First-principles data

| Compound | Symmetry | System | Theory | Remark | Result |
|---|---|---|---|---|---|
| R-type H-MoTe₂ homobilayer undergoing interlayer translation from AbA BcB to AbA CaC registry | - | at -4% biaxial strain, sites lettered from the bottom, anions in capitals | LDA | not checked against measurements | 2D elastic constant C11 of one layer 135.0 N/m; 2D elastic constant C12 of one layer 25.8 N/m |
| cleavage of SiICH₂CHCH₂* into CH₂CHCH₂* and SiI* on δ-Ni₂Si(100) terminated by Ni (axis convention b < a < c) | - | - | harmonic transition-state theory on optB88-vdW//rev-vdW-DF2 | the same calculation in rev-vdW-DF2 missed its lab check on barriers; a bond is so stretched that an adsorbate may be little more than its pieces; the saddle has no imaginary mode on a rigid slab; an earlier saddle may be higher | log10 of the backward rate constant in s⁻¹ (300 °C, per site at unit coverages) 7.3 |
| isolated neutral F–Cr diatomic system | - | lowest electronic state found | scalar-relativistic r2SCAN | - | highest occupied orbital energy (0.125 Å apart) -5.10 eV; highest occupied orbital energy (0.15 Å apart) -4.98 eV; highest occupied orbital energy (0.2 Å apart) -3.46 eV; highest occupied orbital energy (0.25 Å apart) -3.18 eV; highest occupied orbital energy (0.3 Å apart) -3.38 eV; highest occupied orbital energy (0.35 Å apart) -3.73 eV |
| Si(100)-(2×1), with one H on each dimer atom | - | etch step (*Si)2(*SiH)SiH + CF2(g) → (*Si)2SiH-CF2-*SiH (CF2 inserting into the Si-Si dimer bond), 1.18 nm² cell | r2SCAN+rVV10 | not checked against measurements | adsorption energy before reaction (negative if bound) -0.18 eV; reaction energy (from the separated reactants to the product) -2.52 eV |
| amorphous In-Zn-O with In:Zn = 1:5 | - | Zn atom (bonded to 4 O at 1.93 to 2.10 Å), defect-free, quenched sample 1 | r2SCAN | such values missed their lab check; a learned potential made the glass; the sign means little, as η is near 1 | quadrupole coupling C_Q of ⁶⁷Zn -20.4 MHz; field-gradient asymmetry η 1 |
| rupture of the silicon–chlorine bond in Si(OSiH₃)₂(OH)-Cl (a molecular model of SiO₂ with residual chlorine) by the HF₂⁻ ion in aqueous medium | - | 3 further explicit waters, etchant at 1 mol/L, direct path with no adduct | PBE0-D3(BJ)/SMD//B3LYP-D4 | this method missed its lab check | Gibbs energy barrier at 25 °C (largest rise from the reactants or any minimum reached first) 45.6 kJ/mol; log10 of the Eyring rate per bond in s⁻¹ (25 °C, 1 mol/L of etchant) 4.8 |
| 4H-SiC | P63mc | P on Si's site next to a vacancy of Si, 4H polytype, charge -2, spin 1/2, on the hexagonal site of Si and the quasi-cubic site of Si, about C1 symmetry, nucleus: C with 4 Si at 1.87 to 1.91 Å, 2.93 Å from the atom with the most spin | DD-PBE0 on HSE06 geometries | - | isotropic ¹³C hyperfine coupling a 15.5 MHz; axial ¹³C hyperfine coupling b (A∥ = a + 2b) 3.23 MHz; net spin on the atom (in its Voronoi cell) 0.030 electrons |
| polar Pca2₁ HfO₂ containing Y on 6.25% of cation sites together with compensating O-site vacancies on 1.56% of O sites | - | (001) film at -1% biaxial strain, one quasi-random Hf30Y2O63 cell, single domain, axis 1 the long one and 3 along the polarization as counted from fluorite | PBEsol | not checked against measurements | piezoelectric constant e33 -1.00 C/m²; piezoelectric constant e31 -0.93 C/m²; piezoelectric constant e32 -1.32 C/m²; piezoelectric constant e15 -0.07 C/m²; piezoelectric constant e24 0.72 C/m² |